Simulation summary

Ca-substituted perovskite SrTiO₃ (4 Ca on Sr sites per 8 formula units), one quasi-random cell, stress-free, space group Pmm2
functional: r²SCAN+rVV10
remark: not checked against measurements
fraction of O character at the top of the valence band: 0.98
normalised weight w_Ti at the conduction band edge: 0.94

perovskite BaTiO₃ with 1 substitutional Ba_Ti and 1 V_O in 8 formula units, lowest-energy arrangement identified, zero stress, space group Cm (No. 8)
functional: r²SCAN+rVV10
remark: not checked against measurements
fraction of O character at the top of the valence band: 0.99
normalised weight w_Ti at the conduction band edge: 0.95

RP Sr₂TiO₄, (001) film clamped to the lattice of SrMoO3, space group Fmm2
functional: r²SCAN+rVV10
remark: not checked against measurements
fraction of O character at the top of the valence band: 0.98
normalised weight w_Ti at the conduction band edge: 0.94

anatase TiO₂:Sc,V (1 Sc and 1 V at Ti sites, 16-formula-unit cell), most stable arrangement identified, P1 cell fully relaxed at 0 GPa
functional: r²SCAN+rVV10
remark: not checked against measurements
fraction of O character at the top of the valence band: 0.98
normalised weight w_V at the conduction band edge: 0.53
normalised weight w_Ti at the conduction band edge: 0.32
normalised weight w_O at the conduction band edge: 0.14

rutile TiO₂ supercell of 16 formula units with 1 Ti replaced by Mg and another 1 Mg added interstitially, lowest-energy arrangement identified, zero stress, space group Cm (No. 8)
functional: r²SCAN+rVV10
remark: not checked against measurements; the rutile cell can't hold a distortion that may lower it
fraction of O character at the top of the valence band: 0.98
normalised weight w_Ti at the conduction band edge: 0.94
normalised weight w_O at the conduction band edge: 0.06

rutile TiO2 with 1 Al for Ti and 1 Ta for Ti in 8 formula units, lowest arrangement found, (001) film at -2% biaxial strain, space group Cm
functional: r²SCAN+rVV10
remark: not checked against measurements
fraction of O character at the top of the valence band: 0.99
normalised weight w_Ti at the conduction band edge: 0.88
normalised weight w_O at the conduction band edge: 0.07
normalised weight w_Ta at the conduction band edge: 0.05

(Ba, H) co-doped anatase TiO₂ (1 Ba_Ti + 2 H_i in 8 f.u.), lowest-energy arrangement identified, zero stress, space group Cm (No. 8)
functional: r²SCAN+rVV10
remark: not checked against measurements
fraction of O character at the top of the valence band: 0.96
normalised weight w_Ti at the conduction band edge: 0.97

perovskite-phase CaTiO₃ with 1 yttrium substituted for titanium and 1 hydrogen interstitial for every 8 formula units, most stable arrangement identified, P1 cell fully relaxed at 0 GPa
functional: r²SCAN+rVV10
remark: not checked against measurements
fraction of O character at the top of the valence band: 0.88
fraction of Y character at the top of the valence band: 0.06
normalised weight w_Ti at the conduction band edge: 0.93
normalised weight w_O at the conduction band edge: 0.06

rock-salt MgO with 4 Be for Mg in 16 formula units, one quasi-random cell, (111) film clamped to the lattice of VN, space group P1
functional: r²SCAN+rVV10
remark: not checked against measurements; for one orientation of the dopants
fraction of O character at the top of the valence band: 0.97
normalised weight w_O at the conduction band edge: 0.50
normalised weight w_Mg at the conduction band edge: 0.31
normalised weight w_Be at the conduction band edge: 0.19

rutile TiO₂ supercell (8 formula units) with 1 Al and 1 P substituting for Ti atoms, most stable arrangement identified, P1 cell fully relaxed at 0 GPa
functional: r²SCAN+rVV10
remark: not checked against measurements
fraction of O character at the top of the valence band: 0.96
normalised weight w_Ti at the conduction band edge: 0.92
normalised weight w_O at the conduction band edge: 0.07

rutile-structured TiO₂, (111) film, in-plane lattice fixed 25% of the way from stress-free to that of RuO₂, C2/m structure
functional: r²SCAN+rVV10
remark: not checked against measurements; its symmetry isn't settled
fraction of O character at the top of the valence band: 0.97
normalised weight w_Ti at the conduction band edge: 0.97

rutile-structured TiO₂, epitaxial (111) film, +2% in-plane biaxial strain, C2 symmetry
functional: r²SCAN+rVV10
remark: not checked against measurements; functionals give different space groups
fraction of O character at the top of the valence band: 0.96
normalised weight w_Ti at the conduction band edge: 0.96